DFT results

| formula | space group | method | remark | excess enthalpy over a mechanical mixture of C2 MgGa₂Se₃Te and C2 ZnGa₂Se₃Te [meV atom⁻¹] |
|---|---|---|---|---|
| MgZnGa₄Se₆Te₂ | C2 | vdW-DF-cx | doubtful: it includes the strain energy of another functional's geometry | 16.07 |